DFT results

crystal	space group	theory	ΔHf [eV/atom]
SnZrO4	P2/c, monoclinic	r²SCAN	-2.77
GaHg2CuTe4	I-42m, tetragonal	r2SCAN+rVV10	-0.23
Sc2Hf3N4	C2/m	r²SCAN	-1.84
CdInSbSe	R3m	HSE06+D3	-0.37
AlNi6Si	P4/mmm, tetragonal	r²SCAN	-0.43
Ti2HfC	Cmmm, orthorhombic	r²SCAN	-0.50
Sr6CdZr(BO3)6	R-3	r²SCAN	-2.99
Hf6PtC4	Cmcm	r²SCAN	-1.06